crystal, space group, measured, functional, remark, formation energy [eV/atom]
ordered BeCdS1.5Te0.5, No. 160, -, LDA, doubtful: it includes the strain energy of another functional's geometry, -0.6
BP, P63/mmc, "BP (phase not stated): formation enthalpy -27.6 kcal/mol (298 K, crystalline, fluorine bomb calorimetry)", LDA, -, 0.7
Y4Cu3Ir, No. 229, -, PET-OMAD-S (machine-learned potential), -, -0.4
Y2CoNiIn4, Amm2, -, r2SCAN, -, -0.4
ordered In0.5Ga0.25Al0.25Sb0.75P0.25, No. 1, -, PBEsol, -, -0.1
HfZnIn, No. 194, -, PBEsol, -, -0.2
LaIn2BiTeS3, No. 6, -, r2SCAN+SOC, -, -0.9
Mg7S5SeTe, R3m, -, PBEsol, -, -1.3
Hf3TaAs, No. 221, -, SOGGA, -, 0.4
Si3GeSn2, No. 156, -, HSE06, -, 0.1
ordered PbS0.4Se0.6, No. 71, -, PET-OMat-S (machine-learned potential), -, -0.6
ordered Ta3Se0.5S0.5, No. 200, -, SevenNet-l3i5 (machine-learned potential), -, 0.0
ordered SnSe1.25Te0.75, No. 156, -, r2SCAN+rVV10, -, -0.1
MgSbSeSI, No. 12, -, vdW-DF, -, -0.9
scheelite-type LuAsO4, -, -, r2SCAN+D3(BJ), doubtful: it includes the strain energy of another functional's geometry, -2.6
Ti3NbSi2, No. 65, -, PBEsol, -, -0.6
RbKAuBi, No. 11, -, BEEF-vdW, -, -0.5
Ta2AlCo5, C222, -, LAK, doubtful: it includes the strain energy of another functional's geometry, 0.0
AgInSSe, No. 24, -, PET-OMat-S (machine-learned potential), -, -0.4
Sr2AlNbO6, Fm-3m, -, MACE-MPA-0 (machine-learned potential), -, -3.1
YScTi, I4mm, -, MS-PBEl, -, 0.2
Li2AgPSe4, I-42m, -, r2SCAN, -, -0.7
MgCd3HgO5, P1, -, PBEsol, -, -1.2
CsCl-type AuMg, -, -, PBEsol+D3(BJ), -, -0.6
Sr7CaN4, R3m, -, r2SCAN+SOC, -, -0.7
LiBa2CuSb2, No. 187, -, PET-MAD-S 1.6+D3(BJ) (machine-learned potential), -, -1.0
Hg7Se3Te4, R3m, -, PBEsol, -, -0.2
cubic perovskite BaNbO3, -, -, r2SCAN, -, -3.1
Ti2Pd2Au2InAl, P-4m2, -, r2SCAN, -, -0.6
Mg2HgGe, Fm-3m, -, vdW-DF2, -, 0.0
LaSc3InN5, No. 44, -, rev-vdW-DF2, doubtful: it includes the strain energy of another functional's geometry, -1.4
Ag2CuSnS4, No. 42, -, r2SCAN, -, -0.3